Simulation summary

CCSD(T)//ωB97X-D3(BJ) predicts that the metathesis reaction MoF5 + BCl3 → MoClF4 + BCl2F in the gas phase (remark: not checked against measurements) has a reaction enthalpy at 298 K of -67.8 kJ/mol.

ωB97M-V//ωB97X-D3(BJ) gives the gas-phase protolysis TiCp(OH)Cl2 + H2O → TiCp(OH)2Cl + HCl (remark: this method missed its lab check on transition metals' reaction enthalpies) a reaction enthalpy at 298 K of 29.1 kJ/mol, a Gibbs energy of reaction at 100 °C and 1 bar of 30.3 kJ/mol, a Gibbs energy of reaction at 200 °C and 1 bar of 30.3 kJ/mol, a Gibbs energy of reaction at 300 °C and 1 bar of 30.1 kJ/mol and a Gibbs energy of reaction at 400 °C and 1 bar of 29.8 kJ/mol.